Formula; Symmetry; System; Method; Remark; Result
Cs2Ca2PAs; I-4m2; -; PBEsol; -; "hole conductivity effective mass (directional harmonic mean) 1.038 m_0; relative energy E_rel (reference: P4mm ordering) -0.481 meV atom⁻¹"
KLaIn2Cl6; R3; -; AM05; -; hole conductivity effective mass (directional harmonic mean) 2.148 m_0
TlGaF6; R-3; biaxial ε_∥ = +3%, (0001) plane; HSE06; doubtful; hole conductivity effective mass (directional harmonic mean) 1.935 m_0
Pb3Hg2S4Se; I-4m2; using the Cd3Hg2S4Se cell parameters; PBEsol; -; hole conductivity effective mass (directional harmonic mean) 0.656 m_0
HfTi3O8; Cm; biaxial ε_∥ = -2%, (001) plane; PBEsol; -; "hole conductivity effective mass (directional harmonic mean) 2.208 m_0; E_strain 8.274 meV atom⁻¹; average in-plane stress (σ_xx + σ_yy)/2 (tensile > 0) -5.160 GPa"
Al4As3Sb; R3m; -; N12; -; hole conductivity effective mass (directional harmonic mean) 0.258 m_0
CuHgInTe3; Cm; -; TASK; doubtful: the gap is so narrow that the bands may be inverted; hole conductivity effective mass (directional harmonic mean) 0.130 m_0
Ga4Se3S; Cm; shear strain of +1.5% between the [010] and [100] directions; SCAN; -; hole conductivity effective mass (directional harmonic mean) 0.347 m_0